First-principles data

* zinc blende carborundum, substitutional nitrogen on the carbon site ($\mathrm{N_{C}}$), 1/27 substitution: WC (remark: doubtful: it includes the strain energy of another functional's geometry) substitution energy -0.91 eV
* rh-indium sesquioxide (0001) surface, film thickness 7.3 Å: GGA-PBEsol mean nearest-neighbour distance 2.064 Å, slab thickness between the outermost nuclei 4.900 Å, minimum distance between any two atoms 1.988 Å
* orthorhombic SrAg$_{2}$Hg (001) surface (Cmcm, #63), film thickness 15.1 Å: GGA-PBE surface energy per unit area 0.62 J m-2
* rhombohedral rubidium hexafluoroarsenate(V) (R$\bar{3}$, #148), (11$\bar{2}$0)-oriented surface, film thickness 3.9 Å: RPBE E$_{vac}$ − E$_{VBM}$ 9.03 eV